Simulation summary

a bilayer of ZrSSe (Se-Zr-S from the bottom) on ZrS2 sliding from AbC AbC to AbC BcA stacking, sites lettered from the bottom, anions in capitals, strained to a common lattice by optB86b-vdW (remark: not checked against measurements; sensitive to the choice of valence shells) => interlayer binding energy (in AbC AbC stacking) 22.59 meV/Å², sliding barrier (out of AbC AbC stacking) 33.18 meV per unit cell, sliding barrier per area (out of AbC AbC stacking) 2.829 meV/Å², sliding barrier (out of AbC BcA stacking) 2.69 meV per unit cell, peak interlayer shear stress (out of AbC AbC stacking) 516 MPa
PtSSe (S-Pt-Se from the bottom) on PtSe₂ bilayer sliding from AbC AbC to AbC BcA stacking, bottom-up stacking notation, uppercase anions, strained into a commensurate 1×1 cell by optB86b-vdW (remark: not checked against measurements; sensitive to the choice of valence shells) => interlayer binding energy (in AbC AbC stacking) 27.69 meV/Å², sliding barrier (out of AbC AbC stacking) 74.15 meV per unit cell, sliding barrier per area (out of AbC AbC stacking) 6.371 meV/Å², sliding barrier (out of AbC BcA stacking) 6.20 meV per unit cell, peak interlayer shear stress (out of AbC AbC stacking) 1413 MPa